With MS0, we obtain for monoclinic MgBe3O4 in Cm a ΔH_mix relative to BeO (P63mc) and MgO (P63mc) of 144.1 meV atom⁻¹.